Relaxed structures from a DFT study of these cases:
- bulk polar (Pca21) Hf0.5Zr0.5O2; ordered alloy, stress-free
- bulk rutile IrO2; stress-free
- a shorted capacitor of polar (Pca21) Hf0.5Zr0.5O2 (001) between O-ended IrO2(100) electrodes; 8 cation planes thick, ordered alloy, rutile IrO2 strained to fit the film, abrupt single-domain model

They can include metastable forms, forms that only their symmetry keeps from distorting, and reference structures, such as a clean host or a free molecule. Many lattices were held, and may come from another functional. Learned potentials proposed many of the starting structures, and made any amorphous part.

A periodic stack of film and electrode (24 Hf, 30 Ir, 162 O and 24 Zr atoms), relaxed in r2SCAN+rVV10 with its third lattice vector free:
240
Lattice="5.2453 0 0 0.0046 15.1053 0 -1.8137 3.0951 32.8532" pbc="T T T"
Hf 4.974 0.05 0.035
Zr 2.615 7.525 0.044
Zr 2.487 2.477 0.087
Hf 0.108 4.893 0.078
O 3.607 5.937 0.72
O 3.386 11.017 0.706
O 0.714 11.629 0.7
O 0.743 1.59 0.809
O 3.316 0.868 0.928
O 1.027 6.468 0.954
O 1.381 8.993 1.039
O 4.102 3.51 1.105
O 3.983 13.61 1.119
O 4.059 8.571 1.219
O 1.315 14.104 1.208
O 1.471 3.894 1.324
Hf 0.221 7.632 2.548
Zr 2.774 10.016 2.508
Hf 0.111 12.678 2.495
Hf 0.157 2.597 2.607
Zr 2.818 5.009 2.552
Zr 2.736 14.994 2.633
O 1.897 11.716 3.146
O 4.596 5.954 3.242
O 4.532 10.969 3.191
O 4.534 0.893 3.267
O 1.89 1.618 3.27
O 1.982 6.684 3.28
O 3.84 3.592 3.742
O 1.221 9.039 3.719
O 1.211 3.998 3.808
O 3.863 8.616 3.758
O 3.839 13.607 3.753
O 1.164 14.019 3.776
Zr 2.433 2.612 5.107
Hf -0.166 4.955 5.101
Zr 2.472 7.648 5.109
Hf -0.19 9.967 5.052
Zr 2.419 12.648 5.08
Hf -0.188 15.014 5.091
O 3.273 0.851 5.692
O 0.653 1.634 5.737
O 3.304 5.908 5.719
O 0.673 6.677 5.73
O 3.286 10.919 5.675
O 0.649 11.69 5.701
O 4.008 3.56 6.31
O 1.36 3.999 6.335
O 4.019 8.604 6.319
O 1.36 9.037 6.297
O 3.993 13.617 6.295
O 1.356 14.051 6.305
Hf 0.164 2.62 7.615
Zr 2.794 4.957 7.629
Hf 0.171 7.651 7.607
Zr 2.785 9.983 7.611
Hf 0.149 12.684 7.585
Zr 2.777 15.026 7.604
O 4.576 0.869 8.199
O 1.95 1.677 8.19
O 4.59 5.911 8.221
O 1.957 6.716 8.197
O 4.565 10.951 8.225
O 1.938 11.735 8.177
O 3.88 3.56 8.848
O 1.231 9.039 8.845
O 3.867 13.629 8.82
O 1.216 14.059 8.83
O 1.235 4.004 8.858
O 3.873 8.593 8.852
Zr 2.439 2.61 10.142
Hf -0.177 4.942 10.133
Zr 2.435 7.632 10.145
Hf -0.192 9.959 10.12
Zr 2.437 12.671 10.101
Hf -0.188 15.018 10.102
O 3.249 15.919 10.639
O 0.624 1.671 10.681
O 3.255 5.858 10.662
O 0.63 6.711 10.705
O 3.263 10.907 10.695
O 0.643 11.708 10.719
O 3.984 13.612 11.334
O 3.993 3.55 11.374
O 1.344 4.012 11.378
O 3.992 8.583 11.397
O 1.328 9.042 11.379
O 1.343 14.056 11.351
Hf 0.185 2.62 12.63
Zr 2.806 4.975 12.643
Zr 2.779 9.976 12.629
Hf 0.151 12.677 12.598
Zr 2.784 15.021 12.605
Hf 0.185 7.656 12.669
O 2.04 1.758 13.044
O -0.579 5.838 13.073
O 2.037 6.814 13.078
O -0.598 15.891 13.056
O -0.66 10.907 13.19
O 1.947 11.743 13.201
O 3.871 13.587 13.841
O 3.943 3.55 13.887
O 1.282 4.045 13.891
O 3.883 8.595 13.949
O 1.277 9.097 13.925
O 1.235 14.056 13.87
Hf -0.222 15.018 15.011
Zr 2.464 2.626 15.072
Hf -0.159 5.027 15.086
Hf -0.226 9.99 15.102
Zr 2.38 12.638 15.131
Zr 2.407 7.65 15.154
O 0.53 1.796 15.261
O 3.14 5.737 15.263
O 0.458 6.968 15.263
O 3.149 15.824 15.313
O 3.191 10.82 15.613
O 0.459 11.844 15.578
O 3.898 13.585 16.312
O 3.973 3.551 16.401
O 1.294 4.089 16.419
O 1.305 14.184 16.401
O 1.182 9.202 16.499
O 3.932 8.674 16.645
O 2.05 6.874 17.228
Hf 0.219 2.43 17.274
O -0.493 5.831 17.333
O 2.182 1.936 17.355
Zr 2.862 5.086 17.365
Zr 2.853 15.13 17.427
O -0.464 15.68 17.429
Hf 0.151 12.887 17.506
Hf 0.212 7.656 17.597
Zr 2.63 10.137 17.593
O 1.972 11.97 17.554
O -0.607 10.997 18.075
O 3.719 13.538 18.848
O 1.681 8.478 18.955
O -0.012 3.107 19.156
O -0.013 10.338 19.177
O 1.789 15.549 19.256
O 3.308 5.402 19.363
O -0.952 7.909 19.619
O 0.782 13.094 19.611
O 0.794 5.56 19.849
O 2.652 10.627 19.788
O 2.6 3.027 19.89
O -0.825 15.766 20.025
Ir 2.682 8.775 20.53
Ir 0.951 11.314 20.54
Ir 0.936 3.749 20.612
Ir -0.863 6.195 20.591
Ir -0.787 13.901 20.552
Ir 2.681 16.354 20.621
O 2.795 7.012 21.442
O -0.673 12.077 21.369
O -0.661 4.472 21.531
O 1.126 9.533 21.461
O 2.87 14.586 21.512
O 1.073 17.086 21.493
O 0.188 6.997 22.089
O 3.714 9.499 22.067
O 1.962 12.074 22.06
O 1.947 4.477 22.161
O 0.209 14.546 22.158
O 3.683 17.076 22.2
Ir 0.076 8.779 22.94
Ir 3.585 11.304 22.906
Ir 3.571 3.756 23.023
Ir 1.812 6.271 22.971
Ir 1.848 13.83 22.966
Ir 0.091 16.345 23
O 3.433 5.55 23.846
O 1.676 8.045 23.817
O -0.047 10.568 23.782
O 3.462 13.067 23.81
O -0.052 3.02 23.878
O 1.714 15.604 23.857
O 2.579 10.556 24.439
O 2.575 3.038 24.533
O 0.821 5.543 24.511
O -0.936 8.047 24.466
O 0.834 13.077 24.458
O -0.905 15.611 24.505
Ir 2.681 8.774 25.322
Ir 0.949 11.293 25.302
Ir -0.78 13.819 25.324
Ir 0.956 3.765 25.387
Ir -0.812 6.27 25.362
Ir 2.728 16.356 25.365
O -0.673 4.496 26.25
O 2.805 6.998 26.229
O 1.058 9.509 26.183
O -0.661 12.033 26.174
O 2.867 14.576 26.2
O 1.127 17.1 26.249
O 3.683 9.52 26.819
O 1.96 12.064 26.791
O 0.242 14.591 26.818
O 1.969 4.474 26.909
O 0.196 6.988 26.873
O 3.751 17.092 26.872
Ir 0.037 8.77 27.704
Ir 3.552 11.303 27.668
Ir 1.845 13.841 27.683
Ir 0.115 16.352 27.737
Ir 3.591 3.737 27.784
Ir 1.8 6.249 27.766
O -0.1 10.557 28.532
O 3.413 5.505 28.643
O 1.623 8.033 28.603
O 3.429 13.065 28.558
O 1.702 15.594 28.638
O -0.039 2.986 28.69
O 2.518 10.572 29.144
O 0.817 13.063 29.105
O -0.947 15.548 29.13
O -1.02 8.032 29.188
O 2.609 2.957 29.286
O 0.779 5.512 29.261
Ir 0.93 11.329 30.01
Ir -0.73 13.818 30.019
Ir -0.831 6.292 30.135
Ir 2.668 8.84 30.071
Ir 1.043 3.769 30.177
Ir 2.812 16.298 30.159
O 1.022 9.582 30.929
O 2.777 7.102 31.035
O -0.682 12.097 30.951
O 2.966 14.467 30.992
O -0.501 4.556 31.132
O 0.415 14.585 31.233
O 1.373 17.173 31.267
O 2.128 4.566 31.533
O -1.585 9.53 31.474
O 1.888 11.945 31.602
O -1.262 16.915 31.572
O -0.043 7.117 31.702
Hf 3.158 13.092 32.804
Zr 0.504 15.81 32.84

A periodic stack of film and electrode (24 Hf, 30 Ir, 162 O and 24 Zr atoms), relaxed in r2SCAN+rVV10 with its third lattice vector free:
240
Lattice="5.2453 0 0 0.0046 15.1053 0 -0.7892 -0.8533 33.0263" pbc="T T T"
O 3.258 6.047 0.601
O 0.524 11.517 0.635
O 3.655 1.14 0.738
O 0.636 6.552 0.784
O 3.221 11.218 0.756
O 1.595 13.822 0.928
O 0.993 1.337 0.969
O 1.298 3.958 1.094
O 1.777 8.727 1.106
O 3.982 3.636 1.214
O 4.297 13.952 1.259
O 4.454 9.141 1.385
Zr 2.743 -0.041 2.205
Hf 0.16 12.697 2.338
Hf 0.106 2.561 2.412
Zr 2.678 5.027 2.389
Hf 0.148 7.717 2.431
Zr 2.88 10.083 2.442
O 4.431 6.078 3.196
O 1.849 11.68 3.209
O 1.836 1.569 3.286
O 1.823 6.651 3.264
O 4.394 1.102 3.365
O 4.46 11.182 3.363
O 1.102 3.963 3.645
O 1.125 14.061 3.607
O 3.726 3.738 3.704
O 1.217 9.073 3.663
O 3.748 13.789 3.679
O 3.848 8.679 3.757
Hf 5.065 -0.056 4.903
Zr 2.473 2.577 4.908
Hf 5.056 5.005 4.892
Zr 2.484 12.702 4.875
Zr 2.463 7.67 4.953
Hf 5.101 10.036 4.964
O 3.397 1.013 5.845
O 0.748 1.532 5.82
O 3.355 6.039 5.754
O 0.717 6.619 5.786
O 3.378 11.069 5.797
O 0.763 11.62 5.825
O 4.086 3.672 6.217
O 1.43 3.955 6.196
O 1.428 9 6.247
O 4.079 13.715 6.238
O 1.441 14.015 6.201
O 4.069 8.703 6.278
Hf 0.136 2.62 7.446
Zr 2.75 4.989 7.441
Zr 2.751 -0.045 7.462
Hf 0.154 7.669 7.48
Zr 2.773 10.053 7.479
Hf 0.156 12.701 7.464
O 1.844 1.58 8.32
O 4.494 6.062 8.302
O 1.858 6.64 8.328
O 1.86 11.668 8.332
O 4.451 1.05 8.397
O 4.48 11.114 8.384
O 3.791 3.675 8.729
O 1.164 3.967 8.745
O 3.801 8.714 8.815
O 1.153 9.018 8.809
O 3.791 13.74 8.797
O 1.152 14.04 8.771
Hf -0.178 -0.063 10.009
Zr 2.488 2.602 9.979
Hf -0.145 5.006 9.965
Zr 2.451 7.691 10.02
Hf -0.177 10.027 10.048
Zr 2.476 12.664 10.019
O 3.386 6.044 10.783
O 0.747 1.532 10.851
O 3.377 11.063 10.936
O 0.736 11.641 10.877
O 3.423 1.038 10.978
O 0.78 6.57 10.955
O 4.079 3.672 11.209
O 1.414 3.92 11.281
O 1.434 14.009 11.307
O 4.076 8.679 11.381
O 1.442 9.017 11.374
O 4.07 13.725 11.364
Zr 2.709 5.056 12.43
Hf 0.076 2.59 12.485
Zr 2.714 -0.089 12.558
Hf 0.211 7.724 12.609
Hf 0.145 12.654 12.567
Zr 2.822 10.017 12.661
O 1.757 1.546 13.295
O 4.448 6.114 13.392
O 1.889 11.693 13.41
O 1.846 6.605 13.475
O 4.558 11.053 13.496
O 3.754 3.719 13.638
O 4.293 1.178 13.703
O 1.151 3.888 13.816
O 1.089 14.055 13.847
O 1.248 9.04 13.948
O 3.757 13.73 13.93
O 3.89 8.642 13.96
Zr 2.571 2.53 14.909
Hf -0.141 4.998 14.919
Hf -0.287 -0.141 15.187
Zr 2.482 7.646 15.213
Zr 2.414 12.653 15.159
Hf -0.2 9.934 15.27
O 1.107 1.266 15.923
O 3.369 11.024 15.858
O 1.049 6.253 15.998
O 3.998 3.73 16.055
O 3.698 6.204 16.218
O 3.703 1.255 16.334
O 0.907 11.365 16.327
O 1.122 13.876 16.315
O 1.387 3.701 16.372
O 1.248 8.755 16.451
O 3.818 13.765 16.527
O 3.877 8.716 16.56
Hf -0.072 2.583 17.365
Zr 2.282 0.15 17.463
Zr 2.605 4.893 17.543
Hf -0.037 7.289 17.528
Zr 2.483 10.137 17.66
Hf 0.144 12.72 17.808
O 0.476 0.941 18.377
O 3.85 11.381 18.402
O 3.682 3.476 18.509
O 1.656 6.378 18.484
O 1.855 13.618 18.624
O 0.01 8.7 18.817
O 4.233 5.998 18.872
O 0.97 3.559 18.988
O 1.067 11.168 19.101
O 2.676 8.758 19.198
O 2.841 1.023 19.251
O 4.512 13.696 19.374
Ir 1.167 1.794 20.112
Ir 4.612 4.332 20.073
Ir 2.807 6.914 20.078
Ir 1.084 9.41 20.212
Ir 4.622 11.875 20.235
Ir 2.854 14.352 20.221
O 2.991 5.11 20.92
O 1.256 0.042 21.041
O -0.444 2.582 20.97
O 1.288 7.669 21.069
O -0.496 10.117 21.088
O 3.006 12.591 21.09
O 2.149 2.592 21.606
O 0.397 5.128 21.563
O 3.888 7.605 21.606
O 3.881 0.041 21.682
O 2.147 10.136 21.697
O 0.372 12.608 21.758
Ir 2.009 4.374 22.446
Ir 3.766 1.85 22.474
Ir 0.248 6.872 22.491
Ir 3.742 9.369 22.548
Ir 0.253 14.418 22.545
Ir 2.006 11.885 22.586
O 3.625 3.634 23.321
O 0.123 1.11 23.361
O 1.866 6.131 23.354
O 0.114 8.632 23.407
O 3.617 11.14 23.445
O 1.862 13.675 23.42
O 2.759 1.097 24.003
O 1.011 3.622 23.973
O 4.484 6.13 23.986
O 2.737 8.643 24.041
O 0.99 11.17 24.08
O 4.495 13.679 24.063
Ir 4.633 4.356 24.841
Ir 1.138 1.842 24.861
Ir 2.876 6.866 24.875
Ir 1.131 9.39 24.917
Ir 4.623 11.903 24.944
Ir 2.876 14.421 24.907
O -0.48 2.583 25.709
O 3.011 5.076 25.704
O 1.264 7.612 25.742
O 1.246 0.059 25.75
O -0.474 10.128 25.799
O 2.989 12.636 25.805
O 3.886 0.057 26.393
O 2.141 2.575 26.371
O 0.397 5.107 26.352
O 3.887 7.627 26.389
O 2.14 10.128 26.438
O 0.382 12.623 26.46
Ir 3.765 1.845 27.217
Ir 2.011 4.357 27.224
Ir 0.264 6.887 27.239
Ir 0.243 -0.692 27.277
Ir 3.758 9.4 27.297
Ir 1.988 11.883 27.349
O 3.665 3.64 28.049
O 1.909 6.156 28.011
O 0.12 1.115 28.073
O 0.109 8.658 28.195
O 3.63 11.142 28.214
O 1.857 13.68 28.15
O 2.77 1.088 28.701
O 4.529 6.134 28.711
O 2.711 8.657 28.725
O 1.044 3.678 28.78
O 4.469 13.654 28.781
O 1.015 11.169 28.916
Ir 2.919 6.884 29.527
Ir 2.887 -0.664 29.625
Ir 1.166 1.859 29.56
Ir -0.615 4.388 29.623
Ir 1.19 9.379 29.746
Ir -0.613 11.924 29.76
O 2.955 5.148 30.328
O 1.116 0.006 30.355
O 1.297 7.509 30.436
O -0.482 2.531 30.452
O 2.885 12.625 30.53
O -0.243 10.253 30.945
O 3.901 7.657 31.006
O 2.374 2.283 31.052
O 3.689 0 31.157
O 2.289 10 31.268
O 0.078 5.026 31.377
O 0.123 12.777 31.359
O 1.011 0.018 31.785
O -0.347 2.437 31.896
O 2.275 3.455 31.919
O 2.905 12.72 31.996
O 3.233 7.286 32.228
Zr 1.26 6.343 32.378
Zr 1.209 11.397 32.446
Hf 3.803 9.321 32.626
O 0.525 8.252 32.806
Hf 4.463 14.159 32.809
Zr 1.644 1.701 32.971
Hf 4.166 4.123 32.969
